Calculated properties

* amorphous-phase InGaZnO4, Zn atom (bonded to 5 O at 1.96 to 2.44 Å), quenched structure 3, no defects: DFT-r2SCAN (remark: such values missed their lab check; a learned potential made the glass; the sign means little, as η is near 1) ⁶⁷Zn quadrupolar coupling constant C_Q -25.8 MHz, η (EFG) 0.91
* H interstitial near the interface between HfO2/SiO2 and Si0.75Ge0.25(001) strained to Si, interface 4: Si0.75Ge0.25(001)/SiO2, lower Si0.75Ge0.25 face, 0.4 Å into Si0.75Ge0.25, coordination: 2 Si (q = +1), 1 Si (q = -1): HISS (remark: one site in one model; its depth differs with its charge; the same calculation in HSE06 missed its lab check) +1/-1 CTL relative to the Si0.75Ge0.25 VBM 0.12 eV
* RuAl(110) bearing 4.0 F per nm² on the terrace, etch step *AlF + *F → AlF2(g) (the Al is an adatom, and takes F from the terrace), 1.00 nm² surface cell: r2SCAN+rVV10 (remark: r2SCAN+rVV10's magnetism here may be an artefact) interatomic Al-F distance in the activated complex (bond made by the reaction) 2.72 Å, Ru-F separation at the saddle point (bond broken in the reaction) 2.69 Å, lower bound on the magnitude of the transition-state imaginary frequency 141 1/cm
* C atom adsorbed on Ru(10-15) at an O precoverage of 14.8 nm⁻², surface cell area 1.35 nm²: r2SCAN+rVV10//rev-vdW-DF2 (remark: the same calculation in rev-vdW-DF2 missed its lab check on clean surfaces; the surface itself rearranges; the layer rearranges into a higher form than its reference, and a lower one may exist; the search may have missed a lower arrangement of the layer) formation energy with CH4(g) and H2(g) as reference states 2.34 eV, change in adsorbate binding energy from the clean surface (positive = weakened, negative = strengthened) 1.25 eV
* gaseous SbMe2(iPr), name: isopropyldimethylantimony: PBE0-D3(BJ)//ωB97X-D3(BJ) (remark: not checked against measurements) ionisation energy (vertical) 8.04 eV, adiabatic ionization energy (AIE) 7.55 eV
* surface decomposition of SiF2I2* to SiF2I* + I* on the Si termination of CoSi2(111): harmonic transition-state theory on RPBE//rev-vdW-DF2 base-10 logarithm of the per-site reverse rate constant in s⁻¹ at 300 °C and unit coverages -1.9, common logarithm of the reaction probability per molecule striking the surface from the gas at 300 °C -12.8
* H-covered 3C-SiC(001)-2×1, reaction CH3(g) + H* → CH4(g) (abstraction by a radical) at a surface Si atom, 1.52 nm² surface cell: r2SCAN+rVV10 R(C-H) in the transition-state geometry, new bond 1.70 Å, TS bond length of the Si–H bond that is cleaved 1.58 Å, lower bound on the TS imaginary frequency 586 1/cm
* nitrogen-on-oxygen substitutional defect in amorphous indium-gallium-zinc oxide (In:Ga:Zn molar ratio of 4:1:1), O site with d(O–Ga) = 1.82 Å and d(O–In) = 2.11, 2.17 Å in the defect-free cell: DD-PBE0 (remark: a learned potential made the glass; not checked against measurements, and a related check on crystals missed; one site in one model) (+/-) transition level below the conduction band 0.91 eV, (+/-) transition level above the valence band 2.07 eV
* a-Si3N4 with 4.3 NH2/nm² and 4.3 NH/nm², MoO2Cl2 adsorbed on a full inhibitor layer of HCOOH (bound by HCOOH + NH2* → CHO2* + NH3; 4.3 per nm²), less one molecule per cell,, 1.16 nm² supercell: r2SCAN+rVV10 (remark: one patch of a glass that a learned potential made; the slab has a lower form) d(O_ads–H_surf), shortest 2.12 Å, d(Cl_ads–H_surf), shortest 2.37 Å, minimum interatomic distance between Mo of the adsorbed molecule and O of the inhibitor layer 2.21 Å, Mo height of the precursor above the pristine layer's top heavy atom -0.1 Å, net Bader charge of the adsorbed molecule -0.11 e
* gaseous CH3CF2, name: 1,1-difluoroethyl radical: ωB97M-V without VV10//ωB97X-D3(BJ) (remark: not checked against measurements) mean electronic polarisability at zero frequency 4.38 Å³
* HfRuSb in F-43m, cell and coordinates from the r²SCAN meta-GGA: LAK + Boltzmann transport with a constant mean free path (remark: the same calculation in r2SCAN missed its lab check) ordinary R_H (295 K, B → 0) 2.17 ×10⁻¹⁰ m³/C
* splitting of surface-bound NO into adsorbed nitrogen and oxygen atoms on W(110): rev-vdW-DF2 (remark: not checked against measurements) energy change of the surface reaction, each species adsorbed on its own -3.39 eV
* a free-standing (111) film of 5 cation layers cut from monoclinic (P21/c) Hf0.5Zr0.5O2, Hf and Zr in alternate planes, with 3 HCl taken up on each face per 49 Å² cell: one-shot HSE06 on r2SCAN+rVV10 orbitals and geometries (remark: this method missed its lab check; sensitive to the arrangement of H; the k-mesh can miss a band edge) depth of the bulk valence band maximum below the higher of the two surface vacuum levels 9.82 eV, E_vac − E_VBM(bulk) on the side with the lower vacuum level 8.97 eV
* Cr–Se pair (neutral atoms, isolated), ΔE = E_pair − ΣE_atom, lowest electronic state identified: scalar-relativistic LDA (remark: not checked against measurements) E_int at R = 0.25 Å 8620.7 eV, E_int at R = 0.3 Å 5621.9 eV, E_int at R = 0.35 Å 3884.9 eV, E_int at R = 0.4 Å 2649.5 eV, E_int at R = 0.45 Å 1841.8 eV, E_int at R = 0.5 Å 1320.7 eV
* Cu in Fm-3m, S adatom on the (100) surface, surface: vicinal (9 -1 1), unreconstructed, step direction: [011], terrace width: 11.4 Å, coverage: 1 S per 7.6 Å of step, site: terrace center, Cu neighbors: 4 (terrace): DFT-PBEsol perpendicular distance d_⊥ above the bulk-terminated terrace 1.35 Å, d_min(S-Cu) 2.25 Å
* rutile TiO2 with 2 Al for Ti and 1 O vacancy in 16 formula units, lowest arrangement found, (001) film clamped to the lattice of RuO2, space group Fmm2, the ideal rutile cell's axes a ≤ b, single domain at 0 K and fixed strain: DFT (LDA) (remark: the same calculation in r2SCAN+rVV10 missed its lab check; the rutile cell can't hold a distortion that may lower it; functionals disagree over twofold along one direction; functionals disagree on whether it's polar; the cell is polar, so this may be a frozen ferroelectric's response; undoped rutile TiO2 comes out much too soft) ⟨ε_s⟩ 132, out-of-plane static dielectric constant 266, static dielectric tensor component ε_aa 65.6, static dielectric constant along b 65.6, static dielectric constant along c 266
* amorphous mixed oxide of indium, gallium and zinc in the atomic proportions 1:1:2, Zn atom (bonded to 4 O; 3.47 Å from the defect) at an O vacancy holding one H (charge +1; as H on metal; the missing O was bonded to 1 In and 3 Zn; nearest metals Zn at 1.8 Å, In at 2.1 Å, Zn at 2.3 Å, Zn at 2.5 Å and Zn at 3.6 Å): HSE06 on r2SCAN geometries (remark: such values missed their lab check; a learned potential made the glass) ⁶⁷Zn quadrupolar coupling constant C_Q -21.6 MHz
* reaction Ir(Me-amd)(CO)2(g) → Ir(s) + 1/2 CH3CHNCH3(g) + 1/2 CH3NCCH2(g) + CH2NH(g) + 2 CO(g), Me-amd: N,N'-dimethylacetamidinate: r2SCAN+rVV10//rev-vdW-DF2 (remark: this method missed its lab check, putting depositions too far uphill) electronic energy of reaction 3.29 eV, thermodynamic driving force as ΔG of reaction at 200 °C, each gas at 1 bar 0.91 eV, thermodynamic driving force as ΔG of reaction at 300 °C, each gas at 1 bar 0.47 eV, thermodynamic driving force as ΔG of reaction at 400 °C, each gas at 1 bar 0.04 eV
* alpha-quartz SiO2 in P3221, N on O's site: DFT-HSE06 (remark: not checked against measurements) emission bandwidth at 300 K for electron capture by a center of charge 0 0.91 eV
* hydroxylated wurtzite ZnO(0001) (5.6 bridging OH/nm²), surface Zn atom (bonded to 3 O, and to O of the adsorbate; 1.3 Å below the adsorbate-free surface's top heavy atom) beside intact adsorbed MeOH, areal coverage of 0.92 per square nanometer: HSE06 ΔSCF on r2SCAN+rVV10 geometries (remark: the slab has an unscreened polarization field; the slab's own field lowers the top's lines by roughly 0.2 eV against the substrate's; a bond of the surface opens) Zn 2p3/2 CLS relative to the substrate component 0.67 eV
* InP in F-43m, fully relaxed (001)[100] shear deformation: RPBE (remark: the same calculation in r2SCAN missed its lab check) ideal shear strength (first maximum of the true stress) 9.43 GPa
* α-Al2O3, oxygen interstitial (O_i), charge +1, spin 1/2, about C1 symmetry, nucleus: O with 1 O at 1.33 Å and 3 Al at 1.90 to 2.08 Å, 1.33 Å from the atom with the most spin: DFT-HSE06 PAW-sphere p spin population of the atom 0.148 electrons
* amorphous HfO2 surface with an OH density of 6.7 nm⁻², butylamine adsorbed, 1.19 nm² supercell: ωB97M-V//r2SCAN+rVV10 (remark: not checked against measurements; one patch of a glass that a learned potential made) non-dissociative adsorption energy (negative if bound) -1.57 eV
* rutile GeO2 in P42/mnm, fluorine substituting for oxygen (FO): r2SCAN with HSE06 band edges (remark: a further charge may be stable; this method missed its lab check) most positive stable charge 1 e, lowest thermodynamically stable charge state 0.00 e
* gas-phase dissociative ionization e⁻ + TaCl5(SMe2) → TaCl5 + Me2S⁺ + 2 e⁻: PBE0-D3(BJ)//ωB97X-D3(BJ) (remark: not checked against measurements) thermochemical reaction threshold ΔE(0 K) 9.42 eV
* Si, interstitial hafnium (Hf_i), charge 0, spin 1, about C3v symmetry, nucleus: Si with 4 Si at 2.31 to 2.36 Å, 4.83 Å from the atom with the most spin, mean of 3 alike: DFT-HSE06 (remark: the ground state is unsure; sensitive to the k-mesh; the isotropic part lacks core polarization) weakest principal silicon-29 hyperfine coupling -13.8 MHz, intermediate-magnitude principal value of the ²⁹Si hyperfine tensor -13.9 MHz, largest-magnitude principal value of the ²⁹Si hyperfine tensor -15.1 MHz
* bare Cu(111) versus amorphous SiO2 with 4.1 OH per nm², initial uptake of tetrakis(dimethylamido)hafnium after the inhibitor 1,3-dimethylimidazol-2-ylidene (100 Pa; a full layer wherever it stays), precursor at 10 Pa: transition-state theory on rev-vdW-DF2//r2SCAN+rVV10 (no better than guessing on published processes) (remark: this method missed its lab check on sticking probabilities; first steps on ideal surfaces, not a film's selectivity; one patch of a glass that a learned potential made; the slab has a lower form; this approach missed its lab check on selectivity; uptake on Cu(111) is rough; uptake on SiO2 is rough) log10 of the ratio of the uptake rate on Cu(111) to that on SiO2 at 150 °C -23.1, log10 of the ratio of the uptake rate on Cu(111) to that on SiO2 at 250 °C -18.7
* Cl at the (310)[001] Σ5 STGB of bcc Mo, on Mo sites, solute coverage 6.37 atoms/nm²: DFT-r2SCAN (remark: the solute changed the boundary's structure) closest Cl-Mo approach 2.41 Å, Cl solute Bader net charge -0.79 e, expansion normal to the boundary relative to the clean boundary -0.08 Å
* cubic (B1) Al0.67Sc0.33N with 8.33% cation-site Mg and 8.33% anion-site O substitution, σ = 0, single SQS configuration, Al28Sc16Mg4N44O4: r2SCAN+rVV10 effective coordination number of O 5.7, mean bond length around O 2.144 Å, effective coordination number of N 5.8, mean bond length around N 2.098 Å
* Sr2TiO4 in the Ruddlesden-Popper structure, sp. gr. I4/mmm, zero external stress, indexed on the ideal Ruddlesden-Popper cell, b ≥ a: DFT (LDA) (remark: this method missed its lab check) unit-cell edge length a 3.834 Å, length of lattice vector b 3.834 Å, lattice parameter c 12.378 Å, V per formula unit 90.99 Å³
* undercoordinated Si atom with three O neighbours near the interface in model 4 of SiO2 on Si(001), 3.3 Å from interface 1 on the amorphous SiO2 side: DFT-HSE06 (remark: one site in one model; one charge is only metastable; this method missed its lab check) optical (vertical) transition level ε_opt(-1→0) above the valence band edge of Si 1.04 eV, E(q = 0, geometry of q = -1) − E(q = 0, relaxed geometry) 1.06 eV, ΔQ = (Σ m_i ΔR_i²)^½ between charge states 0 and -1 2.0 amu^½ Å
* Ga–Pb pair (neutral atoms, isolated), energies in the center-of-mass system, classical scattering by the repulsive branch of the lowest state identified: scalar-relativistic ωB97M-V (remark: not checked against measurements) diffusion cross section at 100 eV 4.86 Å², diffusion cross section at 300 eV 3.17 Å², diffusion cross section at 1000 eV 1.80 Å², diffusion cross section at 3000 eV 0.991 Å²